DFT results

ωB97M-V//r²SCAN+rVV10 with a CCSD(T) cluster correction gives the reaction Cl* + H* → HCl(g) (recombinative desorption; both atoms leave one Si atom) with both atoms from the first of two neighbouring top atoms that aren't dimerised (SiH-Cl and GeH-H) on otherwise H-covered Si(001)-2×1 (2.36 nm² cell) (remark: r2SCAN+rVV10 missed its lab check on barriers) an activation energy of 2.96 eV and a reverse activation barrier measured from the adsorbed final state of 0.62 eV. HSE06-D3(BJ)//r²SCAN+rVV10 predicts that the reaction O-H* + MoCp2H2 → O-MoH2(C5H5)* + CpH (MoCp2H2 = bis(cyclopentadienyl)dihydridomolybdenum) on amorphous SiO2 with a methylated surface, used as a model of SiOCH, having 2.8 Si-CH3 and 1.4 OH per square nanometer (cell footprint 1.45 nm²) (remark: r2SCAN+rVV10 missed its lab check on barriers; one patch of a glass that a learned potential made; the slab may have a lower form) has an activation barrier from the adsorbed state of 1.99 eV and an E_TS − E(separated reactants) of 0.98 eV.